PBEsol on HSE06 geometries predicts that B on Al's site next to Ge on Al's site in wurtzite AlN [P63mc] (charge 0, spin 1/2, about C1 symmetry, nucleus: Al with 4 N at 1.88 to 1.89 Å, 3.18 Å from the atom with the most spin) (remark: this charge is never the stable one) has a ²⁷Al CQ of 1.50 MHz and an integrated spin magnetization in the atom's Voronoi volume of 0.010 electrons.

PBEsol on HSE06 geometries gives magnesium on the aluminum site neighboring magnesium on the aluminum site in theta-Al2O3 (charge 0, spin 1, on the Al site with 6 O at a mean 1.93 Å and the Al site with 6 O at a mean 1.93 Å, about Ci symmetry, nucleus: Al with 4 O at 1.73 to 1.82 Å, 1.82 Å from the atom with the most spin, mean of 2 alike) a ²⁷Al CQ of 8.10 MHz and an integrated spin magnetization in the atom's Voronoi volume of -0.002 electrons.